DFT results

We ran rev-vdW-DF2 on *HCOOH → *COOH + *H over Ru(0001) and found that its C-H distance in the transition state (breaking bond) is 1.35 Å, its magnitude of the transition state's imaginary frequency (rigid slab) is 259 cm-1, its net Bader charge on the adsorbate in the transition state is -0.52 e and its zero-point correction to the forward barrier is -0.13 eV.